hexagonal cadmium selenide, tin on the selenium site by r2SCAN+rVV10 (remark: the spin is unsure) -> m_loc(Sn), q = 0, PAW-sphere projection 0.52 μ_B, m_loc(Sn), q = -1, PAW-sphere projection 0.25 μ_B